DFT results

beta-N4Si3, Sb on the Si site (Sb(Si)), spin-polarized, total moment 1 μB at charge state -2 and 0 μB at charge state -3 by HSE06 (remark: it has rearranged away from the named sites; one vibration describes it poorly; such values missed their lab check) → Huang–Rhys S of the final charge state -2 after a vertical transition at the geometry of charge state -3 34, effective phonon energy at charge -2, -2/-3 configuration coordinate 39 meV, Huang–Rhys S of the final charge state -3 after a vertical transition at the geometry of charge state -2 24, effective phonon energy at charge -3, -2/-3 configuration coordinate 44 meV, 0 K emission peak width (FWHM) for capture of a VBM hole by the -3 charge state 0.47 eV
2H-MoTe2 (space group P63/mmc), interstitial Zn by DD-RSH-CAM (remark: a lower state may be missing; a less sure level; this method missed its lab check) → (+2/+1) double donor level above the valence band 0.44 eV, (+2/+1) double donor level below the conduction band 0.70 eV, (+1/0) donor level above the valence band 0.70 eV, (+1/0) donor level below the conduction band 0.44 eV
the gas-phase dissociative ionization e⁻ + Sn(O)H → SnH + O⁺ + 2 e⁻ by r²SCAN-D4//ωB97X-D3(BJ) (remark: not checked against measurements) → thermochemical reaction threshold ΔE(0 K) 17.53 eV
initially clean monoclinic HfO2(-111) with 10.7 O atoms per nm² replaced by S, 1.31 nm^2 surface supercell by r²SCAN+rVV10 (remark: a rebuilt layer, which a real surface needn't reach) → valence band edge of the top half of the slab, referenced to the vacuum level -6.78 eV, CBM of the slab's upper half vs. vacuum -4.51 eV
pair of neutral K and Zr atoms in vacuum, for the lowest state found, signed by the polarity of the zirconium end by scalar-relativistic r²SCAN → electric dipole moment at an internuclear distance of 2 Å -3.10 D, electric dipole moment at an internuclear distance of 2.2 Å -4.00 D, electric dipole moment at an internuclear distance of 2.4 Å -4.68 D, electric dipole moment at an internuclear distance of 2.6 Å -5.10 D, electric dipole moment at an internuclear distance of 2.8 Å -5.24 D
bare TiN(100), surface Ti atom (bonded to 5 N, and to C of the adsorbate; 0.1 Å below the adsorbate-free surface's top heavy atom; one of 2 alike) beside intact adsorbed benzaldehyde, coverage 0.86 per nm² by r²SCAN on r²SCAN+rVV10 geometries → net Bader charge of the titanium atom in the ground state 1.85 e, Ti Bader charge (core-hole state, incl. hole charge) 1.47 e, spread of initial-state Ti 2p3/2 binding-energy shifts over like sites (maximum minus minimum) 0.06 eV
dissociation of adsorbed cyclo[CH2CH2CH2CH2CH2CH2CHCH] into cyclo[CH2CH2CH2CHCH2CH2CHCH]* and H* on Rh(211) by harmonic transition-state theory on optB88-vdW//rev-vdW-DF2 (remark: the same calculation in rev-vdW-DF2 missed its lab check on barriers) → log10(kf/s⁻¹) at 200 °C 6.4, log10(kf/s⁻¹) at 300 °C 7.4, log10(kf/s⁻¹) at 400 °C 8.1, log10 of the reverse rate constant in s⁻¹ at 300 °C, per site at unit coverages 7.7, reactive sticking coefficient at 300 °C (log10) 0.0
low-cristobalite SiO2(101) (single-silanol coverage: 4.9 nm⁻²), band of the O-H stretch of OH bonded to Hf (the lower in wavenumber of 2 such; one mode per cell) at the reacting site after the step Hf-O-H* + SiH3(NiPr2) → Hf-O-SiH3* + HNiPr2 (earlier: HfCl4 binds at O-H and loses Cl as HCl, then H2O replaces the grafted group's Cl with OH, releasing HCl (three times)), supercell cross-section 1.6 nm² by r²SCAN+rVV10 (remark: not checked against measurements; the product may have lower forms) → infrared intensity I⊥ (per cell, field perpendicular to the surface plane) 16 km/mol
NbP (space group I41md), freestanding [100]-oriented nanowire, 1.21 nm in diameter,, 24-atom Nb12P12 repeat unit by RPBE on rescaled r²SCAN geometries → N(EF) 0.471 states/(eV atom)
F/a-Al2O3 at 7.2 F atoms nm⁻², surface Al atom (bonded to F and 2 O, and to F of the adsorbate; 1.0 Å below the adsorbate-free surface's top heavy atom) beside intact adsorbed WF6, surface coverage 0.90 nm⁻² by HSE06 ΔSCF on r²SCAN+rVV10 geometries (remark: its lab check passed, but had no case like this; one small patch, and a learned potential made the glass; the surface is metastable, as it has a lower form; its calibration, in a metal, may not carry over; a bond of the surface opens) → Al 2p3/2 binding energy (referenced to the vacuum level of the adsorbate-free surface, calibrated to one measured line) 81.32 eV
Ir(CH3C(O)CC(CH3)O) adsorbed on Ir(111) by rev-vdW-DF2 → Bader net charge Q_ads -0.47 e, work function change upon adsorption at one adsorbate per 1.03 nm² -1.07 eV, wavenumber of the stiffest harmonic adsorbate mode 3059 cm^-1
aqueous conversion of Zr(OH)4(H2O)2, C2F3O2⁻ and H⁺ into Zr(C2F3O2)(OH)3(H2O)2 plus H2O, ligand, in any protonation state: trifluoroacetate by ωB97M-V/SMD//B3LYP-D4 with 12 explicit outer waters plus a DLPNO-CCSD(T) correction found without them (remark: not checked against measurements, and ωB97M-V/SMD's mean absolute error on binding constants is 1.8 log units) → log_10 K (25 °C) 7.7
Si(110), with one H on each top Si atom, etch step (*Si)(*SiH)2SiF + HF(g) + H2O(g) → (*SiH)2SiF2 + *SiH + H2O(g) (HF breaking the Si-Si back bond, with H2O as the proton's relay), 1.25 nm² cell by r²SCAN+rVV10 → newly formed Si–F bond distance in the product state 1.60 Å, newly formed Si–H bond distance in the product state 1.49 Å
bare Ru(0001), C atom (bonded to 2 H, N and C; C-N 1.47 Å, C-C 1.52 Å; one of 3 alike) of intact adsorbed Hf(NEtMe)4, coverage 0.63 per nm² by r²SCAN ΔSCF on r²SCAN+rVV10 geometries (remark: not checked against measurements) → core-level C 1s binding-energy shift (relative to C bonded to 2 H, N and C in gaseous Hf(NEtMe)4, after adding the adsorbate-free surface's work function) -0.37 eV, initial-state part of the C 1s shift (relative to C bonded to 2 H, N and C in gaseous Hf(NEtMe)4, after adding the adsorbate-free surface's work function) 2.20 eV, final-state (screening) part of the C 1s shift (relative to C bonded to 2 H, N and C in gaseous Hf(NEtMe)4, after adding the adsorbate-free surface's work function) -2.57 eV
orthorhombic Pca2_1 ZrO2 with La and Gd on 3.12% and 3.12% of the cation sites and compensating V_O on 1.56% of the O sites, cell and ions relaxed to zero stress, single Zr30LaGdO63 SQS cell by PBEsol (remark: not checked against measurements) → K_VRH 195 GPa, VRH shear modulus 95 GPa
InGaZnO4 (amorphous), O atom (bonded to 2 In and 1 Ga; 2.82 Å from the defect) at an O vacancy holding one H (charge +1; as H on metal; the missing O was bonded to 2 In, 1 Ga and 1 Zn; nearest metals Ga at 1.7 Å, In at 2.4 Å, Zn at 2.6 Å, In at 2.8 Å and Zn at 3.2 Å) by r2SCAN (remark: not checked against measurements; a learned potential made the glass; without the cell's charged background, about 0.2 eV higher per unit of positive charge; with the core hole its sign may differ) → initial-state O 1s core-level shift (CLS) from the mean O binding energy in the defect-free film -0.04 eV, O 1s binding energy shift in the initial-state approximation, relative to the same atom without the defect 0.06 eV
W (space group Im-3m) by PBEsol on rescaled r²SCAN geometries (remark: not checked against measurements) → area-normalised bulk conductance in the ballistic limit ([001] direction, 300 K) 0.989 ×10¹⁵ S/m²
SiTi (space group Pnma), migration of the O interstitial, highest-lying saddle-point configuration for oxygen migration in the [010] direction, with 1 Si and 2 Ti beside the migrating atom by r2SCAN → O Bader charge -1.55 e, V_Bader(O) 10.6 Å³
the reaction MoO2Cl2* → MoOCl2* + O* on Mo(110) precovered with 14.3 Zn per nm², 1.12 nm² cell by RPBE//rev-vdW-DF2 → ETS − EIS, with the adsorbed reactant as initial state 1.44 eV, transition-state energy relative to the gas-phase reactant 1.48 eV, ΔΔE_TS (covered − clean, each vs. gas phase) 4.28 eV
CO adsorbed on bare cubic TaN(100), distorted, coverage 0.65 per nm², intact by RPA@PBEsol//r²SCAN+rVV10 (remark: not checked against measurements; the thin slab distorts; the surface is metastable, as it has a lower form; at best metastable, as a reacted form is lower in r2SCAN+rVV10; a bond of the surface opens) → adsorbate binding energy Eb (more negative = stronger binding) -2.24 eV
aqueous equilibrium [TaO(OH)4(H2O)]⁻ + C6H8O7 ⇌ [Ta(C6H5O7)(OH)3]⁻ + 3 H2O, ligand, in any protonation state: citrate by r²SCAN-D4/SMD//B3LYP-D4 with no outer waters (remark: not checked against measurements, and ωB97M-V/SMD's mean absolute error on binding constants is 8.1 log units) → log_10 K (25 °C) 21.1
amorphous In-Ga-O with In:Ga = 1:2, O atom (bonded to 3 Ga; 3.52 Å from the defect) at interstitial H (charge +1; as a hydroxyl; nearest metals Ga at 2.5 Å, Ga at 2.6 Å, In at 2.7 Å, Ga at 2.7 Å and In at 2.9 Å) by HSE06 on r²SCAN geometries (remark: such values missed their lab check; a learned potential made the glass; includes a lasting rearrangement of the glass) → ¹⁷O quadrupole coupling C_Q (eQV_zz/h) 6.10 MHz
extra Cu atom in amorphous fluorosilicate glass (SiOF) with 7% F, net charge -1, mean of per-cell minimum-energy sites by r2SCAN (remark: this method missed its lab check; the glass is a bond-switching model) → dNN of Cu 1.93 Å
adsorbate-free Cu(111) surface, ordered monolayer of the carboxylic acid C11H5F17O2 (R-COOH → RCOO* + ½ H2, R = 1H,1H,2H,2H-perfluorodecyl), 3.64 molecules/nm², 2 per cell by BEEF-vdW on rev-vdW-DF2 geometries (remark: this kind of calculation missed its lab check; such changes were mostly too negative) → work-function modification Δϕ due to the coating 1.32 eV